Calculated properties

## Al4CoRh5 (#123)
vdW-DF results
density of states within about 0.2 eV of the Fermi energy: 0.575 states/eV per atom
degree of spin polarisation around E_F: -66.01 %
maximum local spin moment: 2.009 μ_B